CuHgZnAlTe$_{4}$ (space group #82) by r2SCAN+rVV10 → ΔH$_{f}$ -0.37 eV atom⁻¹
Ag4HgGe2S7 (space group Cc) by hybrid DFT (HSE06) → ΔH$_{f}$ -0.32 eV atom⁻¹
CuMg$_{13}$HfTaMo$_{4}$N$_{20}$ (space group #4) by DFT (r2SCAN) → ΔH$_{f}$ -1.01 eV atom⁻¹
Cs$_{2}$La$_{2}$GeTe$_{2}$ (space group #166) by vdW-DF-cx → ΔH$_{f}$ -1.04 eV atom⁻¹
Y7As3Se6 (space group P-31m) by r2SCANh → ΔH$_{f}$ -2.10 eV atom⁻¹
LiCaYMoO$_{6}$ (space group #7) by DFT (r2SCAN) → ΔH$_{f}$ -2.90 eV atom⁻¹
Sm2BiSbO7 (space group C2221) by DFT (r2SCAN) → ΔH$_{f}$ -2.58 eV atom⁻¹
Hf2Bi (space group I4/mmm) by r2SCAN+rVV10 → ΔH$_{f}$ -0.16 eV atom⁻¹